Calculations on orthorhombic Fr2PuO3 (Cmc21, orthorhombic) with r²SCAN+rVV10 yield an effective mass of electrons along the crystallographic c axis of 31 m₀.
Calculations on Ca2Cu2ThS5 (C2/m) with r²SCAN yield an electron m* at 4° relative to [10−1] of 0.47 m₀, an effective electron mass in the b direction of 0.71 m₀ and an electron m* at 14° relative to [101] of 2.0 m₀.